Simulation summary

| crystal | space group | system | theory | E_form [eV] |
|---|---|---|---|---|
| As2In6P3Sb | P-4m2 | neutral In on the As site, relative to the pure elements, supercell of 24 atoms | MACE-MPA-0 (machine-learned potential) | 1.5 |
| AgAlO2 | P63/mmc | neutral Ag vacancy, 32-atom cell, from the pure elements | PET-OMat-S (machine-learned potential) | 0.8 |